Computed values

Compound; Space group; System; Method; WF [eV]
Ca3YO4; Cmmm; (021) surface; r2SCAN; 3.14